With r²SCAN-D4//ωB97X-D3(BJ), we obtain for the gas-phase proton-transfer reaction WF6 + N2H4 → W(NH2NH)F5 + HF (remark: the same calculation in ωB97M-V missed its lab check on activation energies) a ΔH‡(298 K) relative to separated reactants on the singlet surface of 58.7 kJ mol⁻¹.

With ωB97M-V//PBE0-D3(BJ), we obtain for the gas-phase reaction Mo(OtBu)6 + H2O → Mo(OH)(OtBu)5 + tBuOH (remark: not checked against measurements; the barrier from the reactants' complex may be much higher) an enthalpy of activation at 298 K (one step, relative to separated reactants) of 150.8 kJ mol⁻¹, a one-step Gibbs activation energy at 298 K and 1 bar with respect to the free reactants of 207 kJ mol⁻¹, a one-step Gibbs activation energy at 500 K and 1 bar with respect to the free reactants of 244 kJ mol⁻¹ and a one-step Gibbs activation energy at 700 K and 1 bar with respect to the free reactants of 279 kJ mol⁻¹.